Calculated properties

Compound & Space group & Case & Method & Result & measured \\
\hline
LaAgF4 & P4/mmm & - & r2SCAN meta-GGA & bulk modulus 74 GPa & - \\
Na$_3$Ir$_4$Ge$_4$ & I$\bar{4}$3m & - & DFT (PBEsol) & density 8.82 g/cm³; energy above competing phases 47 meV/atom; states at Fermi level 0.51 per eV per atom & - \\
low-temperature trivanadium pentoxide & - & - & r2SCAN+U & density 4.69 g/cm³; energy above competing phases -12 meV/atom & density 4.73 g/cm³ \\
YIrSi & Pnma & - & r2SCAN meta-GGA & root-mean-square Fermi velocity 3.85 10⁵ m/s; plasma frequency along a 2.12 eV; plasma frequency along b 3.04 eV; plasma frequency along c 2.70 eV & - \\
Ga$_7$Al$_{24}$WN$_{32}$ & P1 & - & r2SCAN meta-GGA & energy of formation -1.31 eV per atom & - \\
BeZnSi$_2$P$_4$ & C2 & - & r2SCAN meta-GGA & energy of formation -0.42 eV per atom & - \\
CaHf$_{15}$Si$_{16}$ & Cm & - & r2SCAN meta-GGA & volume 17.2 Å³ per atom & - \\
Cs$_3$OBr & P6$_3$/mmc & - & r2SCAN+rVV10 & volume 36.0 Å³ per atom & - \\
Fe$_{10}$AlB$_3$ & Fm$\bar{3}$m & - & r2SCAN meta-GGA & bulk modulus 187 GPa & - \\
LiAg$_{15}$Al$_{16}$Se$_8$S$_{24}$ & P1 & (110) surface & r2SCAN meta-GGA & surface energy 0.58 J/m² & - \\
manganese niobate & Pbcn & - & r2SCAN meta-GGA & bulk modulus 147 GPa & - \\
CaFeO2 & P-421m & - & HSE06 hybrid DFT & calculated band gap 2.42 eV & - \\